Calculated properties

RhCp(CO)2 adsorbed on Rh(211) precovered with 7.9 O per nm², surface cell area 1.78 nm² by rev-vdW-DF2 (remark: the layer rearranges into a higher form than its reference, and a lower one may exist; an adsorbate's ring lies on the surface, and has nearly left its metal) => shortest bond from adsorbate Rh to surface Rh 2.60 Å, shortest bond from adsorbate C to surface Rh 2.01 Å, longest Rh-C bond length within the adsorbate 2.31 Å, Rh-H bond length within the adsorbate 1.87 Å, C-H bond length within the adsorbate 1.16 Å, longest C-C bond length within the adsorbate 1.50 Å